According to r²SCAN, tetragonal Co3Sc4Zn in P4/mmm has a Sc 3d orbital occupancy per atom of 2.0, an occupied Sc 3d band centre relative to EF of -1.71 eV, a Co 3d orbital occupancy per atom of 7.9, an occupied Co 3d band centre relative to EF of -1.89 eV, a Zn 3d orbital occupancy per atom of 9.9 and an occupied Zn 3d band centre relative to EF of -7.30 eV.
According to r²SCAN, hexagonal Au2BaIn in P6_3/mmc has an In 5p orbital occupancy per atom of 2.6 and an occupied In 5p band centre relative to EF of -2.82 eV.
According to r²SCAN, tetragonal Ga16Pd3Y4 in P4/mmm has an Y 4d orbital occupancy per atom of 2.3, an occupied Y 4d band centre relative to EF of -3.02 eV, a Pd 4d orbital occupancy per atom of 9.2, an occupied Pd 4d band centre relative to EF of -4.32 eV, a Ga 4s orbital occupancy per atom of 1.1 and an occupied Ga 4s band centre relative to EF of -6.80 eV.
At the r²SCAN level, LiRa2IO6 in Fm-3m shows an I 5p orbital occupancy per atom of 1.4, an iodine 5p band centre (filled states only, valence band top at zero) of -5.57 eV, an O 2p orbital occupancy per atom of 5.2 and an oxygen 2p band centre (filled states only, valence band top at zero) of -1.81 eV.
At the r2SCAN+rVV10 level, C18H17NO3S in P-1 shows a N 2p orbital occupancy per atom of 3.5, a nitrogen 2p band centre (filled states only, valence band top at zero) of -5.95 eV, a S 3p orbital occupancy per atom of 3.9 and a sulfur 3p band centre (filled states only, valence band top at zero) of -3.08 eV.
According to r²SCAN, hexagonal AlCTaZr in P-6m2 has a C 2p orbital occupancy per atom of 3.2 and an occupied C 2p band centre relative to EF of -4.25 eV.
At the r2SCAN+rVV10 level, rhombohedral AcPaPb2Se6 in R3 shows a Pa 6d orbital occupancy per atom of 2.7, a Pa 5f orbital occupancy per atom of 1.7, a protactinium 5f band centre (filled states only, valence band top at zero) of -1.14 eV, a Se 4p orbital occupancy per atom of 4.5 and a selenium 4p band centre (filled states only, valence band top at zero) of -1.78 eV.
At the r²SCAN level, cubic MoTaVW in F-43m shows a Ta 5d orbital occupancy per atom of 4.1, an occupied Ta 5d band centre relative to EF of -2.06 eV, a V 3d orbital occupancy per atom of 3.9, an occupied V 3d band centre relative to EF of -1.35 eV, a W 5d orbital occupancy per atom of 5.0 and an occupied W 5d band centre relative to EF of -2.32 eV.
At the r²SCAN level, tetragonal CuFe2Ga in P4/mmm shows a Fe 3d orbital occupancy per atom of 6.8, an occupied Fe 3d band centre relative to EF of -2.72 eV, a Cu 3d orbital occupancy per atom of 9.7, an occupied Cu 3d band centre relative to EF of -3.57 eV, a Ga 4s orbital occupancy per atom of 1.3 and an occupied Ga 4s band centre relative to EF of -7.37 eV.
According to r²SCAN, rhombohedral CrGa3Mg2S8 in R-3m has a Ga 4s orbital occupancy per atom of 0.9, a gallium 4s band centre (filled states only, valence band top at zero) of -6.83 eV, a Ga 4p orbital occupancy per atom of 1.7, a Cr 3d orbital occupancy per atom of 4.6, a chromium 3d band centre (filled states only, valence band top at zero) of -1.70 eV and a S 3p orbital occupancy per atom of 4.8.
At the r²SCAN level, monoclinic Cr5Rh6Sb in C2/m shows a Cr 3d orbital occupancy per atom of 4.9, an occupied Cr 3d band centre relative to EF of -1.98 eV, a Rh 4d orbital occupancy per atom of 8.3, an occupied Rh 4d band centre relative to EF of -2.80 eV, a Sb 5s orbital occupancy per atom of 1.5 and an occupied Sb 5s band centre relative to EF of -10.68 eV.
At the r²SCAN level, monoclinic NaS4YZr in P2/m shows an Y 4d orbital occupancy per atom of 1.8, a Zr 4d orbital occupancy per atom of 2.5, a S 3p orbital occupancy per atom of 4.8 and a sulfur 3p band centre (filled states only, valence band top at zero) of -1.91 eV.
At the r²SCAN level, orthorhombic Ga5InMg7 in Imm2 shows a Ga 4p orbital occupancy per atom of 2.8 and an occupied Ga 4p band centre relative to EF of -3.37 eV.
According to r²SCAN, monoclinic As3S2TeY6 in C2/m has an Y 4d orbital occupancy per atom of 2.1, an As 4s orbital occupancy per atom of 1.5, an occupied As 4s band centre relative to EF of -11.46 eV, an As 4p orbital occupancy per atom of 3.9, an occupied As 4p band centre relative to EF of -3.34 eV and a Te 5s orbital occupancy per atom of 1.6.
At the r²SCAN level, hexagonal AlGaYb in P6_3/mmc shows a Ga 4p orbital occupancy per atom of 2.2, an occupied Ga 4p band centre relative to EF of -2.71 eV, an Al 3p orbital occupancy per atom of 1.9 and an occupied Al 3p band centre relative to EF of -3.00 eV.
At the r²SCAN level, tetragonal Mn2Si2U in I4/mmm shows a Si 3p orbital occupancy per atom of 3.0 and an occupied Si 3p band centre relative to EF of -3.25 eV.
At the r2SCAN+U level, trigonal CrO6SbSn in P-31c shows a Cr 3d orbital occupancy per atom of 4.1, a chromium 3d band centre (filled states only, valence band top at zero) of -2.18 eV, a Sn 5s orbital occupancy per atom of 0.6, a tin 5s band centre (filled states only, valence band top at zero) of -7.67 eV, a Sn 5p orbital occupancy per atom of 0.9 and a tin 5p band centre (filled states only, valence band top at zero) of -5.15 eV.
According to r²SCAN, tetragonal IrLa2Sn8 in P4/mmm has a Sn 5s orbital occupancy per atom of 1.5, an occupied Sn 5s band centre relative to EF of -7.33 eV, a Sn 5p orbital occupancy per atom of 2.4 and an occupied Sn 5p band centre relative to EF of -3.24 eV.
At the r2SCAN+rVV10 level, tetragonal AsF5OTl2 in I4mm shows a Tl 6s orbital occupancy per atom of 1.9, a thallium 6s band centre (filled states only, valence band top at zero) of -2.57 eV, a Tl 6p orbital occupancy per atom of 0.4, a thallium 6p band centre (filled states only, valence band top at zero) of -3.83 eV, an As 4s orbital occupancy per atom of 0.6 and an arsenic 4s band centre (filled states only, valence band top at zero) of -10.47 eV.
According to r2SCAN+rVV10, triclinic C17H17NO5 in P-1 has a C 2p orbital occupancy per atom of 2.7, a carbon 2p band centre (filled states only, valence band top at zero) of -4.84 eV, a H 1s orbital occupancy per atom of 0.7, a hydrogen 1s band centre (filled states only, valence band top at zero) of -5.21 eV, an O 2p orbital occupancy per atom of 4.5 and an oxygen 2p band centre (filled states only, valence band top at zero) of -3.61 eV.
According to r²SCAN, CaBiTaO6 in P-31c has a Bi 6s orbital occupancy per atom of 1.0, a bismuth 6s band centre (filled states only, valence band top at zero) of -8.32 eV, a Bi 6p orbital occupancy per atom of 1.0, a bismuth 6p band centre (filled states only, valence band top at zero) of -3.80 eV, a Ta 5d orbital occupancy per atom of 2.3 and a tantalum 5d band centre (filled states only, valence band top at zero) of -3.14 eV.
According to r2SCAN+U, monoclinic AsCrO5Sr in C2/c has an O 2p orbital occupancy per atom of 5.0 and an oxygen 2p band centre (filled states only, valence band top at zero) of -4.30 eV.
At the r²SCAN level, orthorhombic Ge2Sc5Sn2 in Cmce shows a Sc 3d orbital occupancy per atom of 1.8, an occupied Sc 3d band centre relative to EF of -1.64 eV, a Sn 5s orbital occupancy per atom of 1.5, an occupied Sn 5s band centre relative to EF of -7.37 eV, a Sn 5p orbital occupancy per atom of 3.3 and an occupied Sn 5p band centre relative to EF of -1.97 eV.
At the r²SCAN level, tetragonal GaZn4Zr5 in P4/mmm shows a Zr 4d orbital occupancy per atom of 3.4, an occupied Zr 4d band centre relative to EF of -1.97 eV, a Zn 3d orbital occupancy per atom of 9.9, an occupied Zn 3d band centre relative to EF of -7.51 eV, a Ga 4s orbital occupancy per atom of 1.2 and an occupied Ga 4s band centre relative to EF of -7.01 eV.
At the r²SCAN level, tetragonal BaCuSi2Zn in I-4m2 shows a Ba 5p orbital occupancy per atom of 6.0, an occupied Ba 5p band centre relative to EF of -12.98 eV, a Cu 3d orbital occupancy per atom of 9.7, an occupied Cu 3d band centre relative to EF of -3.00 eV, a Zn 3d orbital occupancy per atom of 10 and an occupied Zn 3d band centre relative to EF of -7.48 eV.
At the r²SCAN level, monoclinic C3In3Nb4Y2 in C2/c shows an Y 4d orbital occupancy per atom of 2.0, a Nb 4d orbital occupancy per atom of 4.0, an occupied Nb 4d band centre relative to EF of -2.93 eV, an In 5s orbital occupancy per atom of 1.0, an occupied In 5s band centre relative to EF of -6.31 eV and an In 5p orbital occupancy per atom of 2.3.
According to r2SCAN+rVV10, orthorhombic C12H8N4O in Fdd2 has a N 2p orbital occupancy per atom of 3.4 and a nitrogen 2p band centre (filled states only, valence band top at zero) of -3.19 eV.
At the r2SCAN+rVV10 level, orthorhombic Se2TeZr2 in Immm shows a Zr 4d orbital occupancy per atom of 3.0, an occupied Zr 4d band centre relative to EF of -3.38 eV, a Te 5s orbital occupancy per atom of 1.7, an occupied Te 5s band centre relative to EF of -11.88 eV, a Te 5p orbital occupancy per atom of 4.5 and an occupied Te 5p band centre relative to EF of -3.33 eV.
According to r²SCAN, orthorhombic Nb14SbW in Cmmm has a Nb 4d orbital occupancy per atom of 4.3, an occupied Nb 4d band centre relative to EF of -1.74 eV, a W 5d orbital occupancy per atom of 4.9, an occupied W 5d band centre relative to EF of -2.02 eV, a Sb 5s orbital occupancy per atom of 1.4 and an occupied Sb 5s band centre relative to EF of -10.92 eV.
At the r2SCAN+rVV10 level, YI2F in Immm shows an Y 4d orbital occupancy per atom of 1.4, an yttrium 4d band centre (filled states only, valence band top at zero) of -3.24 eV, an I 5p orbital occupancy per atom of 5.3, an iodine 5p band centre (filled states only, valence band top at zero) of -1.39 eV, a F 2p orbital occupancy per atom of 5.6 and a fluorine 2p band centre (filled states only, valence band top at zero) of -5.01 eV.
At the r²SCAN level, Fe2CoAl2B2 in Cmmm shows a B 2p orbital occupancy per atom of 2.7 and an occupied B 2p band centre relative to EF of -6.14 eV.
At the r²SCAN level, cubic AgAuCaIn in F-43m shows an In 5p orbital occupancy per atom of 2.8 and an occupied In 5p band centre relative to EF of -2.58 eV.